First-principles data

## α-cristobalite SiO2(101) slab bearing 4.9 single silanols (≡Si-OH) per square nanometer of surface, band of the C-C stretch of CH3 bonded to C (mixed with the symmetric N-C stretch of CH2 bonded to C and N; rock of CH3 bonded to C; the higher in wavenumber of 2 such; 5 modes per cell) at the reacting site after the step O-H* + Hf(NEt2)4 → O-Hf(NEt2)3* + HNEt2, computational cell 1.6 nm² in area
r2SCAN+rVV10 results
remark: the product may have lower forms
bond length averaged over the stretching bonds: 1.524 Å
longitudinal Cartesian force constant between the bonded atoms: 17.9 eV/Å²
contribution of the assigned motion to the band: 44 %